DFT results

We ran TM on Pb<sub>5</sub>SSe<sub>2</sub>Te<sub>2</sub> (R3m) (remark: doubtful: it includes the strain energy of another functional's geometry) and found that its relative energy vs. the R-3m ordering with 29% heteroatomic pairs is -0.038 meV/atom.